Relaxed structures from a DFT study of SiH3 adsorbed on Si-terminated MnP-type RhSi(011) (axes b < a < c) precovered with 15.2 Si per nm²

They can include metastable forms and reference structures, such as a clean host or a free molecule. Learned potentials proposed many of the starting structures, and made any amorphous part.

A slab (H3Rh48Si73), relaxed in rev-vdW-DF2 with the first 48 atoms held:
124
Lattice="13.2151 0 0 -5.5688 11.9845 0 0 0 25" pbc="T T F"
Si 12.645 1.027 6
Si 5.431 1.414 6
Si 7.949 4.023 6
Si 0.735 4.41 6
Si 3.253 7.019 6
Si 9.255 7.406 6
Si -1.443 10.016 6
Si 4.559 10.403 6
Rh 10.353 0.718 6.726
Rh 1.421 2.201 6.726
Rh 5.657 3.714 6.726
Rh 9.94 5.197 6.726
Rh 0.961 6.71 6.726
Rh 5.244 8.194 6.726
Rh -3.735 9.707 6.726
Rh 0.548 11.19 6.726
Rh 3.475 0.243 6.992
Rh 7.711 1.756 6.992
Rh -1.221 3.239 6.992
Rh 3.015 4.752 6.992
Rh 7.298 6.235 6.992
Rh -1.681 7.748 6.992
Rh 2.602 9.231 6.992
Rh 6.838 10.744 6.992
Si 3.701 2.543 7.718
Si 9.702 2.93 7.718
Si -0.995 5.539 7.718
Si 5.006 5.926 7.718
Si 7.524 8.535 7.718
Si 0.31 8.922 7.718
Si 2.828 11.531 7.718
Si -4.386 11.918 7.718
Si 0.161 2.173 8.795
Si 6.162 2.559 8.795
Si 8.68 5.169 8.795
Si 1.466 5.556 8.795
Si 3.984 8.165 8.795
Si -3.23 8.552 8.795
Si -0.712 11.161 8.795
Si 5.289 11.548 8.795
Rh 6.848 0.35 9.521
Rh 11.084 1.863 9.521
Rh 2.152 3.346 9.521
Rh 6.388 4.859 9.521
Rh -2.544 6.343 9.521
Rh 1.692 7.856 9.521
Rh 5.975 9.339 9.521
Rh -3.004 10.852 9.521
Rh 4.228 1.403 9.839
Rh 8.439 2.924 9.807
Rh -0.473 4.398 9.779
Rh 3.758 5.91 9.775
Rh 8.049 7.399 9.796
Rh -0.946 8.915 9.805
Rh 3.364 10.406 9.765
Rh 7.587 11.919 9.782
Si 1.045 10.105 10.443
Si 9.079 0.744 10.47
Si 1.949 1.067 10.523
Si 4.432 3.707 10.502
Si 10.46 4.075 10.48
Si -0.294 6.696 10.52
Si 5.754 7.061 10.502
Si 8.252 9.718 10.458
Si 2.217 6.705 11.543
Si 5.65 0.385 11.638
Si 11.661 0.753 11.572
Si 0.947 3.371 11.577
Si 6.926 3.721 11.636
Si 9.43 6.341 11.599
Si 4.781 9.327 11.602
Si -2.453 9.789 11.65
Rh 2.444 9.022 12.132
Rh -1.353 3.094 12.326
Rh 2.943 4.578 12.327
Rh 7.099 6.051 12.345
Rh 6.786 10.511 12.297
Rh -1.765 7.527 12.383
Rh 8.802 8.508 12.442
Rh 4.112 11.492 12.404
Rh 3.304 0.093 12.546
Rh 7.639 1.538 12.547
Rh 9.183 4.048 12.534
Rh -0.18 10.052 12.546
Rh 0.655 1.106 12.588
Rh 4.945 2.568 12.614
Rh 0.288 5.559 12.594
Rh 4.471 7.124 12.603
Si -2.102 5.335 13.249
Si 10.023 1.77 13.276
Si 2.644 2.362 13.345
Si 5.224 4.882 13.342
Si 0.593 7.857 13.285
Si 6.538 8.258 13.325
Si -4.256 10.821 13.316
Si 1.902 11.117 13.345
Si 2.935 8.244 14.31
Si -0.792 1.903 14.439
Si 6.259 1.362 14.528
Si 1.776 4.506 14.494
Si -0.775 11.397 14.503
Si -0.549 4.199 14.725
Si 3.482 6.045 14.822
Si 7.084 6.118 14.781
Si -2.086 7.647 14.817
Si 6.631 10.383 14.759
Si 4.544 11.382 14.824
Si 8.974 4.761 14.883
Si 9.078 8.692 14.916
Si 2.629 0.342 14.955
Si 8.4 2.482 14.957
Si 4.751 2.971 15.188
Si -0.238 9.128 15.153
Si 2.611 10.238 15.51
Si 10.459 1.479 15.82
Si 2.512 2.574 15.878
Si -2.21 5.499 15.87
Si 6.933 8.229 15.896
Si -4.487 10.791 15.909
Si 5.311 5.098 15.994
Si 2.085 10.392 17.799
H 1.031 11.439 17.967
H 1.56 9.079 18.279
H 3.287 10.777 18.599

A slab (H3Rh48Si73), relaxed in rev-vdW-DF2 with the first 48 atoms held:
124
Lattice="13.2151 0 0 -5.5688 11.9845 0 0 0 25" pbc="T T F"
Si 12.645 1.027 6
Si 5.431 1.414 6
Si 7.949 4.023 6
Si 0.735 4.41 6
Si 3.253 7.019 6
Si 9.255 7.406 6
Si -1.443 10.016 6
Si 4.559 10.403 6
Rh 10.353 0.718 6.726
Rh 1.421 2.201 6.726
Rh 5.657 3.714 6.726
Rh 9.94 5.197 6.726
Rh 0.961 6.71 6.726
Rh 5.244 8.194 6.726
Rh -3.735 9.707 6.726
Rh 0.548 11.19 6.726
Rh 3.475 0.243 6.992
Rh 7.711 1.756 6.992
Rh -1.221 3.239 6.992
Rh 3.015 4.752 6.992
Rh 7.298 6.235 6.992
Rh -1.681 7.748 6.992
Rh 2.602 9.231 6.992
Rh 6.838 10.744 6.992
Si 3.701 2.543 7.718
Si 9.702 2.93 7.718
Si -0.995 5.539 7.718
Si 5.006 5.926 7.718
Si 7.524 8.535 7.718
Si 0.31 8.922 7.718
Si 2.828 11.531 7.718
Si -4.386 11.918 7.718
Si 0.161 2.173 8.795
Si 6.162 2.559 8.795
Si 8.68 5.169 8.795
Si 1.466 5.556 8.795
Si 3.984 8.165 8.795
Si -3.23 8.552 8.795
Si -0.712 11.161 8.795
Si 5.289 11.548 8.795
Rh 6.848 0.35 9.521
Rh 11.084 1.863 9.521
Rh 2.152 3.346 9.521
Rh 6.388 4.859 9.521
Rh -2.544 6.343 9.521
Rh 1.692 7.856 9.521
Rh 5.975 9.339 9.521
Rh -3.004 10.852 9.521
Rh 4.228 1.407 9.843
Rh 8.444 2.92 9.818
Rh -0.475 4.4 9.78
Rh 3.761 5.915 9.779
Rh 8.055 7.406 9.814
Rh -0.945 8.915 9.816
Rh 3.361 10.412 9.778
Rh 7.585 11.918 9.792
Si 1.044 10.105 10.438
Si 9.088 0.729 10.51
Si 1.95 1.068 10.52
Si 4.436 3.71 10.502
Si 10.458 4.081 10.484
Si -0.295 6.697 10.531
Si 5.763 7.062 10.482
Si 8.264 9.719 10.47
Si 2.207 6.716 11.538
Si 5.66 0.413 11.627
Si 11.654 0.775 11.573
Si 0.95 3.389 11.575
Si 6.936 3.752 11.637
Si 9.446 6.374 11.618
Si 4.771 9.371 11.578
Si -2.453 9.796 11.649
Rh 2.446 9.032 12.134
Rh -1.345 3.106 12.338
Rh 2.946 4.586 12.327
Rh 6.782 10.541 12.322
Rh 7.116 6.068 12.382
Rh -1.749 7.548 12.423
Rh 9.199 4.071 12.548
Rh 8.799 8.54 12.499
Rh 4.116 11.529 12.509
Rh 3.319 0.11 12.555
Rh 0.661 1.12 12.583
Rh 7.655 1.572 12.557
Rh 4.955 2.585 12.625
Rh 0.296 5.578 12.617
Rh 4.473 7.125 12.567
Rh -0.174 10.063 12.552
Si 6.489 8.292 13.228
Si 10.038 1.819 13.313
Si 2.648 2.377 13.345
Si 5.226 4.896 13.336
Si -2.085 5.348 13.265
Si 0.622 7.875 13.309
Si -4.226 10.857 13.315
Si 1.858 11.189 13.261
Si 3.068 8.248 14.273
Si 6.269 1.387 14.532
Si -0.757 1.933 14.456
Si 1.795 4.525 14.493
Si -0.735 11.398 14.514
Si -0.52 4.225 14.745
Si 6.723 10.508 14.723
Si 7.112 6.043 14.795
Si 3.501 6.054 14.84
Si 9.03 4.756 14.91
Si -2.014 7.628 14.866
Si -4.009 8.751 14.944
Si 2.702 0.371 14.968
Si 8.407 2.498 14.99
Si 4.641 11.473 14.957
Si 4.753 2.975 15.197
Si -0.18 9.131 15.193
Si 2.676 10.298 15.351
Si 7.038 8.216 15.671
Si 10.498 1.594 15.874
Si 2.519 2.593 15.888
Si -2.169 5.492 15.927
Si -4.41 10.851 15.922
Si 5.317 5.091 16.017
H 4.492 8.332 17.53
Si 5.957 8.538 17.743
H 6.197 9.932 18.219
H 6.463 7.562 18.753

A slab (H3Rh48Si73), relaxed in rev-vdW-DF2 with the first 48 atoms held:
124
Lattice="13.2151 0 0 -5.5688 11.9845 0 0 0 25" pbc="T T F"
Si 12.645 1.027 6
Si 5.431 1.414 6
Si 7.949 4.023 6
Si 0.735 4.41 6
Si 3.253 7.019 6
Si 9.255 7.406 6
Si -1.443 10.016 6
Si 4.559 10.403 6
Rh 10.353 0.718 6.726
Rh 1.421 2.201 6.726
Rh 5.657 3.714 6.726
Rh 9.94 5.197 6.726
Rh 0.961 6.71 6.726
Rh 5.244 8.194 6.726
Rh -3.735 9.707 6.726
Rh 0.548 11.19 6.726
Rh 3.475 0.243 6.992
Rh 7.711 1.756 6.992
Rh -1.221 3.239 6.992
Rh 3.015 4.752 6.992
Rh 7.298 6.235 6.992
Rh -1.681 7.748 6.992
Rh 2.602 9.231 6.992
Rh 6.838 10.744 6.992
Si 3.701 2.543 7.718
Si 9.702 2.93 7.718
Si -0.995 5.539 7.718
Si 5.006 5.926 7.718
Si 7.524 8.535 7.718
Si 0.31 8.922 7.718
Si 2.828 11.531 7.718
Si -4.386 11.918 7.718
Si 0.161 2.173 8.795
Si 6.162 2.559 8.795
Si 8.68 5.169 8.795
Si 1.466 5.556 8.795
Si 3.984 8.165 8.795
Si -3.23 8.552 8.795
Si -0.712 11.161 8.795
Si 5.289 11.548 8.795
Rh 6.848 0.35 9.521
Rh 11.084 1.863 9.521
Rh 2.152 3.346 9.521
Rh 6.388 4.859 9.521
Rh -2.544 6.343 9.521
Rh 1.692 7.856 9.521
Rh 5.975 9.339 9.521
Rh -3.004 10.852 9.521
Rh 4.217 1.399 9.822
Rh 8.435 2.921 9.808
Rh -0.48 4.395 9.775
Rh 3.764 5.929 9.775
Rh 8.065 7.404 9.789
Rh -0.945 8.917 9.809
Rh 3.353 10.395 9.794
Rh 7.581 11.917 9.787
Si 5.796 7.067 10.434
Si 9.088 0.732 10.489
Si 1.943 1.058 10.527
Si 4.438 3.705 10.484
Si 10.45 4.078 10.478
Si -0.289 6.696 10.526
Si 8.246 9.722 10.468
Si 1.061 10.076 10.47
Si 5.611 0.399 11.604
Si 11.632 0.743 11.576
Si 0.911 3.354 11.564
Si 9.427 6.345 11.606
Si 2.206 6.737 11.572
Si 4.77 9.352 11.588
Si -2.47 9.78 11.648
Si 6.89 3.746 11.664
Rh 2.901 4.541 12.244
Rh -1.373 3.093 12.318
Rh 7.086 6.05 12.338
Rh 2.461 9.032 12.328
Rh 6.77 10.513 12.318
Rh 4.474 7.086 12.436
Rh -1.77 7.529 12.395
Rh 3.283 0.088 12.543
Rh 7.623 1.564 12.523
Rh 9.168 4.057 12.53
Rh 8.789 8.51 12.452
Rh -0.205 10.046 12.533
Rh 4.092 11.516 12.472
Rh 0.632 1.106 12.586
Rh 4.92 2.557 12.601
Rh 0.278 5.564 12.614
Si 1.789 11.23 13.203
Si 10.003 1.805 13.29
Si 2.619 2.37 13.331
Si 5.079 4.927 13.345
Si -2.114 5.333 13.261
Si 0.577 7.855 13.315
Si 6.501 8.251 13.299
Si -4.262 10.822 13.329
Si 3.322 7.918 14.321
Si -0.801 1.929 14.448
Si 1.834 4.663 14.408
Si 6.227 1.387 14.513
Si -0.761 11.372 14.513
Si -0.515 4.218 14.721
Si 6.993 6.143 14.774
Si -2.123 7.641 14.83
Si 6.67 10.404 14.77
Si 8.904 4.792 14.866
Si 9.04 8.672 14.932
Si 4.627 11.45 14.896
Si 2.657 0.334 14.96
Si 8.355 2.51 14.953
Si 2.76 10.087 15.041
Si 4.675 2.952 15.181
Si -0.249 9.091 15.172
Si 10.434 1.57 15.849
Si 2.421 2.579 15.826
Si -2.245 5.478 15.848
Si 3.043 6.125 15.806
Si 5.202 5.079 15.899
Si 6.865 8.244 15.889
Si -4.459 10.786 15.915
H 0.5 6.833 17.565
Si 1.949 6.577 17.84
H 2.546 7.787 18.483
H 2.073 5.411 18.765
